DFT results

CaSi2Ge2 in P-3m1, on the lattice of CaAl2Ge2 by PBEsol → mean density of states in a window of roughly ±0.2 eV centred on EF 0.311 states/eV per atom, orientationally averaged unscreened plasma frequency 4.840 eV, ab-plane unscreened plasma frequency 4.997 eV, Drude plasma energy ħω_p along the c axis 4.512 eV, bulk resistivity × MFP, directional mean 17.79 10⁻¹⁶ Ω m², product of resistivity and electron mean free path in the ab plane 18.03 10⁻¹⁶ Ω m²
InCuPd2 in P-6m2 by PBEsol → mean density of states in a window of roughly ±0.2 eV centred on EF 0.414 states/eV per atom, Fermi-surface average of vF 6.363 10⁵ m/s, orientationally averaged unscreened plasma frequency 5.622 eV, ab-plane unscreened plasma frequency 5.520 eV, Drude plasma energy ħω_p along the c axis 5.820 eV, bulk resistivity × MFP, directional mean 11.11 10⁻¹⁶ Ω m²
Mo3Nb in P4/mmm by PBEsol → mean density of states in a window of roughly ±0.2 eV centred on EF 0.515 states/eV per atom, Fermi-surface average of vF 7.188 10⁵ m/s, VRH shear modulus G 111.3 GPa, modulus of elasticity (Hill average) 291.8 GPa, elastic constant C11 396.1 GPa, elastic constant C12 221.3 GPa
TiHf3N4 in P-6m2 by PBE+SOC → mean density of states in a window of roughly ±0.2 eV centred on EF 0.274 states/eV per atom